Computed values

crystal; system; method; remark; result
otherwise H-terminated 4H-SiC(0001); "reaction SiH3* + H* → SiH2* + H2(g) (elimination from an adsorbed fragment; the group's H leaves with the other site's H, and its Si atom bonds to that site) at two neighbouring top atoms (Si-SiH3 and Si-H), 0.98 nm² supercell"; HSE06-D3(BJ)//r²SCAN+rVV10 with a ωB97M-V cluster correction; not checked against measurements; "activation energy Ea 3.32 eV; reverse barrier from the adsorbed products 1.72 eV"
SiO₂(101) (α-cristobalite, 4.9 single silanols/nm²); "reaction O-WF5* + H → O-WF4* + HF (ligand's removal by a hydrogen atom; following O-H* + WF6 → O-WF5* + HF; the grafted W is bonded to one O of the surface), 1.63 nm² supercell"; HSE06-D3(BJ)//r²SCAN+rVV10; not checked against measurements; "Ea (from the adsorbed state) 0.49 eV; saddle-point energy relative to the reactant asymptote 0.48 eV; reverse barrier from the adsorbed products 1.82 eV"
clean TiN(100); "reaction RuCp2 → C10H9Ru* + H* (by C-H scission, with the H going to the surface's N; RuCp2 = bis(cyclopentadienyl)ruthenium), 1.16 nm² supercell"; optB88-vdW//r²SCAN+rVV10; r2SCAN+rVV10 missed its lab check on barriers; "Ea from the adsorbed state 1.06 eV; ΔE‡ relative to the separated reactants 0.31 eV"
hydroxylated HfO₂ (monoclinic) (1̄11), 2.3 terminal + 2.3 bridging OH/nm^2; "reaction O-H* + O-HfI3* → (O)2HfI2* + HI (later ligand exchange; following O-H* + HfI4 → O-HfI3* + HI; the grafted Hf is bonded to two O and one OH of the surface), 1.31 nm² surface cell"; r²SCAN+rVV10; this method missed its lab check on barriers; "forward activation energy 1.27 eV; reverse barrier from the adsorbed products 0.18 eV; overall kinetic barrier for reaction and desorption (largest cumulative climb between any state and a later one) 1.94 eV"
otherwise clean Si0.5Ge0.5(001)-2×1, strained to the lattice of Si (−2.0%); reaction Cl* + H* → HCl(g) (recombinative desorption) at neighbouring atoms of two dimers in one row (Si-Cl and Si-H), 2.36 nm² cell; r²SCAN+rVV10; "this method missed its lab check on barriers; one random arrangement of the alloy; the saddle may be that of another motion"; "forward activation energy 2.31 eV; reverse barrier from the adsorbed products 0.07 eV; overall kinetic barrier for reaction and desorption (largest cumulative climb between any state and a later one) 2.65 eV"
amorphous Al₂O₃ with 7.2×10¹⁴ OH/cm²; reaction O-H* + TiCl4 → O-TiCl3* + HCl, 1.11 nm² supercell; optB88-vdW//r²SCAN+rVV10; "r2SCAN+rVV10 missed its lab check on barriers; one patch of a glass that a learned potential made; other bonds change too; the slab has a lower form"; "Ea from the adsorbed state 0.59 eV; ΔE‡ relative to the separated reactants -0.92 eV"
stepped Si(001)-(2×1) with rebonded SB steps, H-terminated except at the reaction site; reaction BH3(g) → BH2* + H* (dissociative adsorption) at the two atoms of the upper terrace's last dimer (bare Si and bare Si), 4.73 nm² surface cell; HSE06-D3(BJ)//r²SCAN+rVV10; r2SCAN+rVV10 missed its lab check on barriers; "activation barrier from the adsorbed state 0.08 eV; ΔETS with reactants at infinite separation as reference -2.13 eV; reverse activation barrier Ea(rev) 0.02 eV"
bare Ru(0001); reaction Mo(NtBu)2(NMe2)2 → Mo(NtBu)2(NMe2)* + NMe2* (Mo(NtBu)2(NMe2)2 = bis(tert-butylimido)bis(dimethylamido)molybdenum), 1.57 nm² cell; r²SCAN+rVV10; "this method missed its lab check on barriers; a higher saddle may lie on the way; the saddle covers only part of the step; the saddle may be that of another motion"; "Ea from the adsorbed state 0.02 eV; ΔE‡ relative to the separated reactants -4.18 eV; largest barrier from a minimum on the path itself 0.13 eV"
amorphous Si₂N₂O surface terminated with 1.7 NH₂, 3.4 OH and 3.4 NH groups per nm²; reaction N-H* + Si2H6 → N-SiH3* + SiH4, 1.18 nm² supercell; HSE06-D3(BJ)//r²SCAN+rVV10; "r2SCAN+rVV10 missed its lab check on barriers; its edge-sharing tetrahedra may be unusually reactive; one patch of a glass that a learned potential made; the slab has a lower form"; "Ea from the adsorbed state 1.73 eV; ΔE‡ relative to the separated reactants 1.14 eV"
amorphous Si3N4 with 4.3 NH2 and 4.3 NH per nm², carrying the product of Ru(tmm)(CO)3 → Ru(tmm)(CO)2* + CO; reaction Ru(tmm)(CO)2* + H2 → Ru(tmm)(CO)2(H2) (which leaves the surface), 1.16 nm² supercell; HSE06-D3(BJ)//r²SCAN+rVV10; "not checked against measurements; a higher saddle may lie on the way; its edge-sharing tetrahedra may be unusually reactive; one patch of a glass that a learned potential made; the slab has a lower form"; "Ea from the adsorbed state 1.06 eV; ΔE‡ relative to the separated reactants 0.95 eV"
H-covered Ge(111); reaction GeH2(g) + H* → GeH3* (insertion in a surface bond) at a surface Ge atom, 1.25 nm² cell; rev-vdW-DF2//r²SCAN+rVV10; "not checked against measurements; a barrierless path may exist"; "activation barrier from the adsorbed state 0.04 eV; ΔETS with reactants at infinite separation as reference -0.71 eV; reverse activation barrier Ea(rev) 1.42 eV"
amorphous ZrSiO4; reaction Si-O + H2O → Si-OH + H-O of one molecule with one Si-O bond, at one 1.67 Å bond picked for a low transition state, with the attacked Si bonded to 4 O, and the leaving O to 1 Si and 2 Zr at angles of 98° and 105° to the bond; rev-vdW-DF2 on r²SCAN+rVV10 geometries; "barely checked against measurements; a learned potential made the glass; other bonds change too; probably about 0.2 eV too low, to judge by coupled cluster on molecules; the search is unsure in glasses with a metal; includes the molecule's move from another atom, where it may react more easily"; Ea (from the molecule's lowest state next to the bond) 0.80 eV
clean GaAs(001)(2×4)-β2; reaction Ga(C2H5)3(g) → Ga(C2H5)2* + C2H5* (dissociative adsorption) at the two atoms of one dimer (bare As and bare As), upper dimer, 2.55 nm² supercell; r²SCAN+rVV10; this method missed its lab check on barriers; "activation barrier from the adsorbed state 1.17 eV; ΔETS with reactants at infinite separation as reference 0.24 eV; reverse activation barrier Ea(rev) 1.93 eV; effective energy barrier (largest climb from any state to any later state on the path) 1.17 eV"
bare (110) face of molybdenum; "reaction Mo(C6H6)2 → C12H11Mo* + H* (by C-H scission) at a full inhibitor layer of aniline (bound by aniline → C6H6N* + ½ H2; 2.6 per nm²), less one molecule per cell,, 1.54 nm² supercell"; r²SCAN+rVV10; not checked against measurements; Ea from the adsorbed state 0.53 eV
amorphous TiO2 with 4.1 OH per nm²; "reaction MoCl5 → MoCl4* + Cl* at a full inhibitor layer of aniline (bound by aniline + OH* → C6H6N* + H2O; 2.7 per nm²), 1.46 nm² cell"; optB88-vdW//r²SCAN+rVV10; "not checked against measurements; its electronic state is in doubt; one patch of a glass that a learned potential made"; "Ea from the adsorbed state 0.39 eV; energy change of reaction from isolated reactants to adsorbed products -1.94 eV"
a-Ta₂O₅; reaction Ta-O + H2O → Ta-OH + H-O of one molecule with one Ta-O bond, for cleavage of one 2.06 Å bond selected for a low transition-state energy, where the attacked Ta has 5 O neighbors and the departing O has 2 Ta neighbors, with an Ta–O–Ta angle of 139°; rev-vdW-DF2 on r²SCAN+rVV10 geometries; "barely checked against measurements; a learned potential made the glass; other bonds change too; probably about 0.2 eV too low, to judge by coupled cluster on molecules; the search is unsure in glasses with a metal; includes the molecule's move from another atom, where it may react more easily; the attacked bond doesn't fully break"; Ea (from the molecule's lowest state next to the bond) 0.32 eV
a-Al₃O₃N; reaction Al-N + H2O → Al-OH + H-N of one molecule with one Al-N bond, for the bond with the lowest-energy transition state found; PBE0-D3(BJ) on r²SCAN+rVV10 geometries; "barely checked against measurements; a learned potential made the glass; probably about 0.2 eV too low, to judge by coupled cluster on molecules; the search is unsure in glasses with a metal; the molecule may have easier ways to react"; Ea (from the molecule's lowest state next to the bond) 0.50 eV